Simulation summary

Calculations on Fe on Bi's site in rhombohedral Bi2Te3 (R-3m) with HSE yield a dNN(Fe–Te) at q = 0 of 2.86 Å, an off-centre displacement of the Fe atom at charge 0 of 0.30 Å, a dNN(Fe–Te) at q = -1 of 2.86 Å and an off-centre displacement of the Fe atom at charge -1 of 0.13 Å.